DFT results

Within PBEsol, the Cu_Ni defect in tetragonal Al2NiFe [P4/mmm] (on 1 of 8 sublattice sites) is found to have a density of states within about 0.4 eV of the Fermi level of 0.625 states/eV per atom.